LiCaMnH$_8$ (I-4, tetragonal)
functional: DFT-r2SCAN
occupation n_3d per Mn atom: 6.3
Mn 3d-band center vs. VBM (occupied states): -2.10 eV
occupation n_1s per H atom: 1.3
H 1s-band center vs. VBM (occupied states): -3.99 eV

Mg5FeO6 (C2/m)
functional: r²SCAN+U
occupation n_3d per Fe atom: 6.2
Fe 3d-band center vs. VBM (occupied states): -3.41 eV
occupation n_2p per O atom: 5.5
O 2p-band center vs. VBM (occupied states): -3.88 eV

Ga$_6$GeTe$_{10}$ (C2, monoclinic)
functional: r²SCAN+rVV10
occupation n_4s per Ga atom: 1.2
Ga 4s-band center vs. VBM (occupied states): -6.97 eV
occupation n_4p per Ga atom: 1.9
occupation n_4s per Ge atom: 1.9
Ge 4s-band center vs. VBM (occupied states): -6.82 eV
occupation n_4p per Ge atom: 2.0

KGdSe$_4$ (P4/nbm, tetragonal)
functional: r²SCAN+rVV10
occupation n_3p per K atom: 6.0
K 3p-band center vs. VBM (occupied states): -14.11 eV
occupation n_5d per Gd atom: 1.9
occupation n_4f per Gd atom: 7.1
Gd 4f-band center vs. VBM (occupied states): -5.32 eV
occupation n_4p per Se atom: 4.5

Na5CuO4 (P4/nmm)
functional: DFT-r2SCAN
occupation n_3d per Cu atom: 9.0
Cu 3d-band center vs. VBM (occupied states): -3.63 eV
occupation n_2p per O atom: 5.2
O 2p-band center vs. VBM (occupied states): -1.90 eV

Tl$_5$NpO$_6$ (C2/m, monoclinic)
functional: DFT-r2SCAN
occupation n_6s per Tl atom: 1.7
Tl 6s-band center vs. VBM (occupied states): -3.47 eV
occupation n_6p per Tl atom: 0.7
Tl 6p-band center vs. VBM (occupied states): -3.11 eV
occupation n_6d per Np atom: 1.8
Np 6d-band center vs. VBM (occupied states): -3.97 eV

(H$_3$O)SbBr$_6$·2H$_2$O (P2$_1$/c, monoclinic)
functional: r²SCAN+rVV10
occupation n_5s per Sb atom: 1.4
Sb 5s-band center vs. VBM (occupied states): -9.85 eV
occupation n_5p per Sb atom: 1.8
Sb 5p-band center vs. VBM (occupied states): -3.98 eV
occupation n_2p per O atom: 5.0
O 2p-band center vs. VBM (occupied states): -5.39 eV

Ba$_2$OsO$_5$(OH) (Cm, monoclinic)
functional: DFT-r2SCAN
occupation n_5p per Ba atom: 5.9
Ba 5p-band center vs. VBM (occupied states): -11.91 eV
occupation n_5d per Os atom: 4.8
Os 5d-band center vs. VBM (occupied states): -6.37 eV
occupation n_2p per O atom: 4.9
O 2p-band center vs. VBM (occupied states): -3.60 eV

Sr$_2$YIn$_3$ (Cmmm, orthorhombic)
functional: DFT-r2SCAN
occupation n_4d per Y atom: 2.0
occupied Y 4d band centre relative to E$_F$: -2.03 eV
occupation n_5s per In atom: 1.5
occupied In 5s band centre relative to E$_F$: -5.41 eV
occupation n_5p per In atom: 2.5
occupied In 5p band centre relative to E$_F$: -1.61 eV

PtAu5Zn8 (I-4)
functional: DFT-r2SCAN
occupation n_5d per Pt atom: 9.4
occupied Pt 5d band centre relative to E$_F$: -3.42 eV
occupation n_5d per Au atom: 9.8
occupied Au 5d band centre relative to E$_F$: -4.99 eV
occupation n_3d per Zn atom: 10
occupied Zn 3d band centre relative to E$_F$: -7.67 eV

Ba$_2$Pd$_6$ZnIn (R-3, rhombohedral)
functional: DFT-r2SCAN
occupation n_5s per In atom: 1.3
occupied In 5s band centre relative to E$_F$: -5.90 eV
occupation n_5p per In atom: 2.3
occupied In 5p band centre relative to E$_F$: -2.49 eV

AgPtRhO$_4$ (Imma, orthorhombic)
functional: DFT-r2SCAN
occupation n_2p per O atom: 4.9
O 2p-band center vs. VBM (occupied states): -4.93 eV